[r2SCAN+rVV10] fluorinated anatase-phase TiO2(101) with 5.2 and 5.2 nm⁻² of terminal and bridging F respectively, after replacing 2.6 nm⁻² O by 2 F each, 1.16 nm² cell (remark: a rebuilt layer, which a real surface needn't reach; from a provisional projection): pre-modification mean ICOHP of intact back-bonds to F and O at surface Ti sites that receive 1 added F = -3.94 eV, post-modification mean ICOHP of intact back-bonds to F and O at surface Ti sites with 1 added F = -4.42 eV